r²SCAN-L predicts that NbRuPtAl intermetallic (space group I-4m2, tetragonal) has an E_f of -0.64 eV atom⁻¹.